Compound; Symmetry; System; Theory; Remark; Result
amorphous-phase ZnSnO3; -; reaction Sn-O + NH3 → Sn-NH2 + H-O of one molecule with one Sn-O bond, one site chosen for a low-lying TS, bond length 1.96 Å, attacked Sn neighbors: 5 O, leaving O neighbors: 1 Sn + 2 Zn, angles to the bond: 110°, 112°; transition-state theory on r²SCAN+rVV10; "not checked against measurements; a learned potential made the glass; other bonds change too; may be several orders of magnitude too high; the search is unsure in glasses with a metal; rough, as the saddle's unstable mode wasn't resolved; the attacked bond doesn't fully break; includes a lasting rearrangement of the glass; a higher saddle may lie on the way; no tunnelling or back reaction"; log10 of the number of reactions per bond per second at 25 °C when equilibrated with the gas at 1 bar -13.5
Co substituting for Al at the Σ5 (310)[001] symmetric tilt grain boundary in L12 Al3Sc; -; 1.89 at/nm² of solute; LAK + Landauer transport; "the same calculation in r2SCAN missed its lab check on pure metals' clean boundaries; may not be converged"; "solute-induced increase in specific grain boundary resistance 0.090 fΩ m²; resistance-area product 1.90 fΩ m²; average electron reflection coefficient 52.3 %; G/A (Landauer) 0.2751 ×10¹⁵ S/m²"
2H-stacked MoS2 (P63/mmc) in which iron substitutes for 4.17% of the molybdenum atoms (impurity density 7.7×10²⁰ cm⁻³); -; bulk, neutral dopants in a periodic supercell, pristine r2SCAN+rVV10 lattice constants, C2v site symmetry, SOC neglected; TASK on r²SCAN+rVV10 geometries; "not checked against measurements; another form is close in energy, and other methods may prefer it"; "Fe share of the CB edge 6.7 %; E_c(minority spin) − E_c(majority spin) -0.076 eV"
an S vacancy with added N near the interface of amorphous SiO2 on monolayer MoS2; -; 1.5 Å into the monolayer MoS2 from interface 1; HSE06+D3(BJ); one site in one model; "total spin magnetisation in charge state +1 0.00 μB; shortest bond length of the N atom, to Mo, charge state +1 1.964 Å; partial charge of the nitrogen atom from intrinsic atomic orbitals, charge state +1 -0.57 e"
loss of one H atom from adsorbed CH3CH(CH3)OH to the Ru(0001) surface, leaving CH3CH(CH2)OH* and H*, at a CH2CHCH2 precoverage of 2.9 per nm²; -; A = 1.02 nm²; harmonic transition-state theory on rev-vdW-DF2; "this method missed its lab check on clean surfaces' barriers; any barrier to entering the layer is left out; may be too fast, as any rise to the separated fragments isn't counted"; log10 of the reactive sticking probability at 300 °C, assuming no blocking by the layer -5.1
hydroxylated m-ZrO2(001) surface at a bridging OH coverage of 7.5 nm⁻²; -; band of the antisymmetric C-H stretch of CH3 bonded to Si (6 modes per cell) at the reacting site after the step O-H* + SiMe3(NMe2) → O-SiMe3* + HNMe2, simulation cell of 1.1 nm²; r²SCAN+rVV10; the product may have lower forms; "average interatomic distance in the bonds that stretch 1.095 Å; Cartesian force constant of the bonded pair projected onto the bond axis 29.9 eV/Å²"
gas-phase ion-pair formation e⁻ + Ni(NMe2)2 → Ni(NMe2)⁻ + NMe2⁺ (rearranged) + e⁻; -; -; CCSD(T)//ωB97X-D3(BJ); "not checked against measurements; a ground state's spin is unsure"; thermodynamic threshold (T = 0 K) 7.93 eV
an O vacancy near the interface of amorphous La2O3 on amorphous SiO2; -; 6.1 Å into the amorphous La2O3 from interface 1, at a site bonded to 4 La; DFT (r2SCAN); "one site in one model; the glass itself may hold the carrier; a lower electronic state wasn't relaxed; includes a wider rearrangement of the stack; not converged with the cell's size; the same calculation in HSE06 missed its lab check"; E(+1/0) − E_V, with E_V of amorphous La2O3 3.21 eV
GaN(10-10) slab with 6.1 HBr per nm² adsorbed on its originally bare surface; -; cell area 0.99 nm²; r²SCAN+rVV10; -; vacuum-level shift ΔE_vac from the unmodified surface, with the slab-interior potential as reference 1.48 eV
2H-MoTe2 (P63/mmc) with 12.5% of the Mo atoms replaced by Re (1.6×10²¹ cm⁻³); -; bulk, neutral dopants in a periodic supercell, pristine r2SCAN+rVV10 lattice constants, C2v site symmetry, SOC neglected; HSE06 on r²SCAN+rVV10 geometries; "not checked against measurements; another form is close in energy, and other methods may prefer it; the conduction band edge is ill-defined"; "dopant-induced shift of the lowest split conduction-band-edge level in the minority spin channel -0.125 eV; spectral weight of the lowest minority-spin CBM-derived level 41 %; ΔE on doping, 2nd-lowest split CBM level (minority spin) 0.025 eV; minority-spin spectral weight carried by the second-lowest level arising from the splitting of the conduction band minimum (CBM) 47 %"
MoCl5 on the (111) face of fluorinated bixbyite Y2O3 with 3.1 bridging F/nm²; -; molecularly adsorbed at 0.52 per nm²; r²SCAN+rVV10; -; "substrate deformation energy E_def,sub 2.05 eV; adsorbate deformation energy 1.82 eV; adsorbate-slab interaction energy, excluding deformation energies -7.20 eV; nonlocal correlation contribution to the adsorption energy (dispersion) -0.56 eV; adsorption-induced change in zero-point energy 0.03 eV; highest harmonic ν̃ of the adsorbate 700 cm^-1"
ordered Hf0.5Zr0.5O2; Pc; Rh_{Hf}, polar orthorhombic phase, Hf and Zr in alternate (001) planes, charge -2, spin 1/2, about C1 symmetry, nucleus: O with 1 Hf at 2.13 Å, 1 Rh at 2.13 Å and 2 Zr at 2.15 to 2.22 Å, 2.13 Å from the atom with the most spin; PBEsol on HSE06 geometries; -; "¹⁷O A_iso -11.3 MHz; ¹⁷O anisotropic hfi parameter (A∥ − a)/2 -2.13 MHz; ¹⁷O quadrupole coupling constant -2.26 MHz; atomic spin population (Voronoi partitioning) 0.009 electrons"